Simulation summary

La3Mg2Ge4 (space group C2/m) / r2SCAN (remark: metallic, and in good metals electrons carry most of the heat) / ratio of bulk modulus to shear modulus: 1.57 / P-wave velocity VP: 4.54 km/s / sound velocity vT (shear mode): 2.67 km/s / Debye-averaged speed of sound: 2.96 km/s / TD: 303 K / minimal lattice thermal conductivity (k_min): 0.65 W m-1 K-1
β-MnTe2O5 / r2SCAN+U / ratio of bulk modulus to shear modulus: 2.07 / P-wave velocity VP: 4.33 km/s / sound velocity vT (shear mode): 2.35 km/s / Debye-averaged speed of sound: 2.62 km/s / TD: 313 K / minimal lattice thermal conductivity (k_min): 0.81 W m-1 K-1
Zr5P2S4 (space group R-3m) / r2SCAN+rVV10 (remark: metallic, and in good metals electrons carry most of the heat) / ratio of bulk modulus to shear modulus: 1.95 / P-wave velocity VP: 5.00 km/s / sound velocity vT (shear mode): 2.76 km/s / Debye-averaged speed of sound: 3.07 km/s / TD: 341 K / minimal lattice thermal conductivity (k_min): 0.81 W m-1 K-1
rhombohedral CdAlSbSe (space group No. 160) / r2SCAN+rVV10 / ratio of bulk modulus to shear modulus: 2.34 / P-wave velocity VP: 4.17 km/s / sound velocity vT (shear mode): 2.18 km/s / Debye-averaged speed of sound: 2.44 km/s / TD: 237 K / minimal lattice thermal conductivity (k_min): 0.51 W m-1 K-1
ScRh3B4 (space group P63/m) / r2SCAN (remark: metallic, and in good metals electrons carry most of the heat) / ratio of bulk modulus to shear modulus: 2.12 / P-wave velocity VP: 7.07 km/s / sound velocity vT (shear mode): 3.80 km/s / Debye-averaged speed of sound: 4.25 km/s / TD: 577 K / minimal lattice thermal conductivity (k_min): 1.7 W m-1 K-1
monoclinic Ag2HgSiSeS3 (space group No. 8) / r2SCAN / ratio of bulk modulus to shear modulus: 3.42 / P-wave velocity VP: 3.66 km/s / sound velocity vT (shear mode): 1.68 km/s / Debye-averaged speed of sound: 1.89 km/s / TD: 198 K / minimal lattice thermal conductivity (k_min): 0.48 W m-1 K-1
tetragonal CdZnSn2As4 (space group No. 82) / r2SCAN+rVV10 / ratio of bulk modulus to shear modulus: 2.04 / P-wave velocity VP: 4.24 km/s / sound velocity vT (shear mode): 2.31 km/s / Debye-averaged speed of sound: 2.58 km/s / TD: 257 K / minimal lattice thermal conductivity (k_min): 0.56 W m-1 K-1
tetragonal Ba2AgAu3Zn4 (space group No. 115) / r2SCAN (remark: metallic, and in good metals electrons carry most of the heat) / ratio of bulk modulus to shear modulus: 4.63 / P-wave velocity VP: 2.99 km/s / sound velocity vT (shear mode): 1.23 km/s / Debye-averaged speed of sound: 1.39 km/s / TD: 146 K / minimal lattice thermal conductivity (k_min): 0.38 W m-1 K-1
PdBi3 (space group Im-3) / r2SCAN+rVV10 (remark: metallic, and in good metals electrons carry most of the heat) / ratio of bulk modulus to shear modulus: 3.18 / P-wave velocity VP: 3.09 km/s / sound velocity vT (shear mode): 1.45 km/s / Debye-averaged speed of sound: 1.64 km/s / TD: 157 K / minimal lattice thermal conductivity (k_min): 0.35 W m-1 K-1
Y2TaNi9 (space group P4/mmm) / r2SCAN (remark: metallic, and in good metals electrons carry most of the heat) / ratio of bulk modulus to shear modulus: 2.01 / P-wave velocity VP: 5.31 km/s / sound velocity vT (shear mode): 2.90 km/s / Debye-averaged speed of sound: 3.24 km/s / TD: 407 K / minimal lattice thermal conductivity (k_min): 1.1 W m-1 K-1
monoclinic BaCu2Zn2 (space group No. 15) / r2SCAN (remark: metallic, and in good metals electrons carry most of the heat) / ratio of bulk modulus to shear modulus: 4.11 / P-wave velocity VP: 3.23 km/s / sound velocity vT (shear mode): 1.38 km/s / Debye-averaged speed of sound: 1.57 km/s / TD: 168 K / minimal lattice thermal conductivity (k_min): 0.44 W m-1 K-1
SnTaSe4 (space group C2/m) / r2SCAN+rVV10 (remark: metallic, and in good metals electrons carry most of the heat) / ratio of bulk modulus to shear modulus: 1.53 / P-wave velocity VP: 3.06 km/s / sound velocity vT (shear mode): 1.81 km/s / Debye-averaged speed of sound: 2.01 km/s / TD: 204 K / minimal lattice thermal conductivity (k_min): 0.43 W m-1 K-1